Simulation summary

Crystal  Functional  Remark  Thermochemical threshold at 0 K [eV]
gas-phase EI fragmentation SiF2ClBr + e⁻ → [SiFClBr]⁺ + F + 2e⁻  r2SCAN-D4//ωB97X-D3(BJ)  not checked against measurements  14.67